DFT results

Compound & Symmetry & System & Theory & Remark & Result \\
\hline
the gas-phase dissociative ionization e⁻ + Rh(CO)3(NO) → Rh(CO)2(NO)⁺ + CO + 2 e⁻ & - & - & ωB97M-V//ωB97X-D3(BJ) & not checked against measurements; far from the other functionals; the double hybrid and the other functionals disagree & 0 K thermochemical limit for the reaction 8.71 eV \\
gaseous TiCl2(NH2) & - & name: amidodichlorotitanium & CCSD(T)//ωB97X-D3(BJ) & not checked against measurements; a large triples correction & vertical ionisation energy (VIE) 8.17 eV \\
titanium & P6$_{3}$/mmc & $\mathrm{C_{i}}$ center, C in its ground-state site, adjacent to 6 Ti, carbon reference state: diamond & r²SCAN+rVV10 on rescaled r²SCAN geometries & the same calculation in r2SCAN missed its lab check on heats of solution & solution energy E$_{sol}$ excluding zero-point energy -1.94 eV \\
IGZO & P2/m & $\mathrm{Se_{O}}$ center, cation-ordered structure, O site coordinated by 2 Ga + 2 Zn (mean distance 2.03 Å), total magnetic moment 0 μB for q = +2 and 1 μB for q = +1 & DD-r²SCAN + one-dimensional multiphonon theory with HSE06 coupling & one charge is never the lowest (negative U); one vibration describes it poorly; from an extrapolated curve; other routes probably dominate; such values missed their lab check badly, and real capture can be far faster & direct multiphonon-emission cross section for conduction-band electron capture at 300 K, q = +2 2.3e-14 cm² \\
macedonite (PTO) & - & $\mathrm{W_{Ti}}$ center, each chemical potential set to the energy per atom of the pure element & DFT-HSE06 & a hybrid suits this metal reservoir poorly; not checked against measurements & ΔH$_{f}$ (E$_{F}$ = E$_{VBM}$ + E$_{g}$/2) 2.96 eV; equilibrium charge state for a mid-gap Fermi level 2 e; formation energy (charge +2, Fermi level at VBM) -0.18 eV; formation energy (charge +1, Fermi level at VBM) 2.15 eV; formation energy (charge 0, Fermi level at VBM) 5.13 eV \\
electron-attachment-induced fragmentation of vapor-phase RhCl(PF₃) into Rh(PF₃)⁻ and neutral Cl & - & - & ωB97M-V//ωB97X-D3(BJ) & not checked against measurements; unsure, as CCSD(T) disagrees; a ground state's spin is unsure & 0 K thermochemical limit for the reaction 1.98 eV \\
isolated neutral Y–Cs atom pair & - & energy: CM frame, scattering: classical, potential: repulsive part, state: lowest found & scalar-relativistic r²SCAN & not checked against measurements & σ$_{m}$ at 100 eV 6.07 Å²; σ$_{m}$ at 300 eV 3.66 Å²; σ$_{m}$ at 1000 eV 1.93 Å²; σ$_{m}$ at 3000 eV 1.02 Å² \\
the gas-phase dissociation TeCl(SH)⁺ → Te(SH) + Cl⁺ & - & - & ωB97M-V//ωB97X-D3(BJ) & not checked against measurements & E$_{diss}$ at 0 K 6.96 eV \\